Formula  Space group  Theory  Result
Sr2PtScO6  C2/m, No. 12  hybrid DFT (HSE06)  calculated band gap in one spin channel 3.68 eV
Ti2V2Ir  I4/mmm, No. 139  DFT (r2SCAN)  volume-normalized absorption cross section of a small nanosphere in water (400–700 nm) 11 μm²/μm³; volume-normalized absorption cross section of a small nanosphere in water (700–1350 nm) 3.7 μm²/μm³
CsK2Ag3Bi2  R-3m  DFT (r2SCAN)  r2SCAN band gap without spin-orbit coupling 1.21 eV
Mg5FeCl12  C2/m, No. 12  hybrid DFT (HSE06)  maximum absolute site-projected moment within Fe spheres 3.62 μ_B